YbW4C4 (I4/m), (130) surface | DFT-r2SCAN | surface energy γ 2.25 J/m²
VWTc2(211) (Fm-3m) | DFT-r2SCAN | surface energy γ 3.23 J/m²
SmNiH3(010) (Cmcm) | DFT-r2SCAN | surface energy γ 0.79 J/m²
TiTaRe2 (R-3m), (0001) surface | DFT-r2SCAN | surface energy γ 3.51 J/m²
pyrite-type palladium disulfide(100) | DFT-r2SCAN | surface energy γ 0.24 J/m²
TlSn2Br5(111) (Pna2_1) | r2SCAN+rVV10 | surface energy γ 0.21 J/m²
manganese aluminium boride MAB phase(041) (Cmmm) | DFT-PBEsol | surface energy γ 2.58 J/m²
ZnGa2SnP4 (I-4), (110) surface | DFT-r2SCAN (remark: may be polar) | surface energy γ 0.92 J/m²
oxygen difluoride(110) (Aea2) | DFT-r2SCAN | surface energy γ 0.03 J/m²
Pd5Cu2In2(100) (P4/mmm) | DFT-r2SCAN | surface energy γ 1.46 J/m²
ZnSb2 (P43212), (201) surface | r2SCAN+rVV10 | surface energy γ 0.60 J/m²
LiGa2Ge2(112) (I-42d) | DFT-r2SCAN | surface energy γ 0.56 J/m²
ordered MgTe0.75S0.25(01-11) (P3m1) | r2SCAN+rVV10 | surface energy γ 0.54 J/m²
Lu2Y2C3(100) (I2_13) | DFT-r2SCAN | surface energy γ 1.55 J/m²
HfGeBr4Cl2(1-22) (P1) | DFT-r2SCAN | surface energy γ 0.10 J/m²
Sn3S4 (C2/m), (100) surface | r2SCAN+rVV10 (remark: perhaps lowered by a distortion) | surface energy γ 0.26 J/m²